crystal  symmetry  system  theory  remark  formation energy [eV]
SnGe6STe6  Cm  neutral Te-on-Ge antisite (site 5 of 6), 42-atom cell, from the pure elements  r²SCAN  -  1.2
AgInSe₂O₈  C2/m, no. 12  neutral Se self-interstitial, 36-atom host supercell, chemical potentials taken from the elemental phases  BEEF-vdW  doubtful: it includes the strain energy of another functional's geometry  0.8
Rb₂PdI₆  I4/m, no. 87  neutral I antisite on the Pd site, 36-atom host supercell, chemical potentials taken from the elemental phases  vdW-DF-cx  doubtful: it includes the strain energy of another functional's geometry  0.8
ordered Na₂AgP₀.₅Sb₀.₅  Amm2, no. 38  neutral missing Sb atom, 32-atom host supercell, chemical potentials taken from the elemental phases  MACE-MPA-0 (machine-learned potential)  -  1.9
CuZrI6  C2  neutral I vacancy (next to 1 Zr), 32-atom cell, from the pure elements  DFT-LDA  doubtful: it includes the strain energy of another functional's geometry  1.1
ScPt₄Al₃  R3̄m, no. 166  neutral Pt antisite on the Sc site, 32-atom host supercell, chemical potentials taken from the elemental phases  optB88-vdW  doubtful: it includes the strain energy of another functional's geometry  2.1
ScInGa₂O₆  Cm, no. 8  neutral missing Ga atom (4-fold site), 30-atom host supercell, chemical potentials taken from the elemental phases  MACE-MPA-0+D3(BJ) (machine-learned potential)  -  9.1
Ga6AlAs4Sb3  Cm  neutral Ga-on-As antisite (site 1 of 4), 42-atom cell, from the pure elements  r2SCAN+D3(BJ)  doubtful: it includes the strain energy of another functional's geometry  2.0
Hg2Zn2Se3Te  R3m  neutral Zn vacancy (site 1 of 2), 32-atom cell, from the pure elements  HSE  doubtful: it includes the strain energy of another functional's geometry  3.2
ordered Cd₀.₅Zn₀.₅S₀.₇₅Se₀.₂₅  Amm2, no. 38  neutral missing Se atom, 32-atom host supercell, chemical potentials taken from the elemental phases  SevenNet-0 (machine-learned potential)  -  2.5
Nb₆WZn  I4/mmm, no. 139  neutral missing W atom, 32-atom host supercell, chemical potentials taken from the elemental phases  r²SCAN  -  2.2
TaMoC₂  P3̄m1, no. 164  neutral missing Mo atom, 36-atom host supercell, chemical potentials taken from the elemental phases  r²SCAN  -  4.7
Sr₂AgSn₅  I4mm, no. 107  neutral H interstitial, 32-atom host supercell, chemical potentials taken from the elemental phases  MS-PBEl  doubtful: it includes the strain energy of another functional's geometry  0.2
TlSe-type KInS₂  -  neutral K self-interstitial, 32-atom host supercell, chemical potentials taken from the elemental phases  DFT-LDA  doubtful: it includes the strain energy of another functional's geometry  1.1
Cd₂HgTe₃  C2, no. 5  neutral Cd self-interstitial, 24-atom host supercell, chemical potentials taken from the elemental phases  HSE  doubtful: it includes the strain energy of another functional's geometry  1.0
La₃PSe₂  C2/m, no. 12  neutral missing Se atom (site 2 of 3), 36-atom host supercell, chemical potentials taken from the elemental phases  PET-OMat-S (machine-learned potential)  -  4.5